{"compound": "ThSb", "space_group": "Fm-3m", "method": "phonons alone in PBEsol, at 300 K", "electron MFP at 300 K [nm]": 7.6}
{"compound": "SnI2Cl6", "space_group": "P-1", "method": "r2SCAN meta-GGA", "electric field gradient Vzz at the I site [10²¹ V/m²]": 197.66, "field-gradient asymmetry (Vxx − Vyy)/Vzz at the I nucleus": 0.00, "highest ν_NQR(¹²⁷I) [MHz]": 986.5}
{"compound": "YBiCu2S4", "space_group": "P2/m", "method": "r2SCAN meta-GGA", "electronic dielectric constant": 11.99, "minimum optical vibrational frequency [cm^-1]": -32, "highest zone-centre vibrational frequency including the LO shift [cm^-1]": 328}
{"compound": "rubidium hexafluorotitanate", "space_group": "P-3m1", "method": "r2SCAN meta-GGA", "electronic dielectric constant": 2.27, "lowest optical phonon frequency ω_opt(Γ) [cm^-1]": 73, "highest zone-centre vibrational frequency including the LO shift [cm^-1]": 664, "lowest IR-active phonon frequency [cm^-1]": 85, "zero-frequency birefringence": 0.10}
{"compound": "YAuO2", "space_group": "P6_3/mmc", "system": "carriers: electrons", "method": "a calculation of masses (PBEsol's bands fitted to HSE06's, with spin-orbit coupling)", "smallest principal electron effective mass (HSE06) [mₑ]": 0.34, "largest principal electron effective mass (HSE06) [mₑ]": 0.91, "conduction-band DOS effective mass from HSE06 [mₑ]": 1.04, "assured conduction-band density of states effective mass at the HSE06 level [mₑ]": 1.04, "Nv*K* (electrons, HSE06)": 3.8, "assured n-type complexity factor calculated with the HSE06 hybrid functional": 3.8}
{"compound": "RbLiSnO2", "space_group": "C2/m", "method": "rev-vdW-DF2", "calculated bandgap energy [eV]": 2.08}
{"compound": "Cs2Te3", "space_group": "Cmc2_1", "method": "r2SCAN+rVV10", "ΔHf [eV/atom]": -0.92}
{"compound": "ScBeSi", "space_group": "P6_3/mmc", "method": "DFT (PBEsol)", "logarithmic average phonon frequency ω_log [meV]": 30.9, "clean-limit London penetration depth [nm]": 48, "coherence length ξ of the defect-free superconductor [nm]": 3114, "product λ⟨ω²⟩ of EPC constant and mean square phonon frequency [meV²]": 505}
{"compound": "LiTl3Bi", "space_group": "I4mm", "method": "r2SCAN+rVV10", "V/N [Å³ per atom]": 26.6}
{"compound": "HfSe2S", "space_group": "P2_1/m", "method": "r2SCAN meta-GGA", "CBM effective mass [mₑ]": 0.28}
{"compound": "KNa2Ag2Cl5", "space_group": "I4/mmm", "method": "r2SCAN meta-GGA", "static εr": 11.8}
{"compound": "Na2LiNb3O9", "space_group": "P3c1", "method": "evGW0", "calculated bandgap energy [eV]": 5.28}
{"compound": "AsSeCl", "space_group": "P2_1/c", "method": "HSE06+D3", "calculated bandgap energy [eV]": 1.82}
{"compound": "Na2TlGaTe4", "space_group": "I-42m", "method": "r2SCAN+rVV10", "V/N [Å³ per atom]": 29.8}
{"compound": "HgBi2Po4", "space_group": "R-3m", "method": "optB86b-vdW", "magnetic moment per atom [μB/atom]": 0.00}
{"compound": "KYbPo2", "space_group": "P-3m1", "method": "r2SCAN+rVV10", "V/N [Å³ per atom]": 37.2}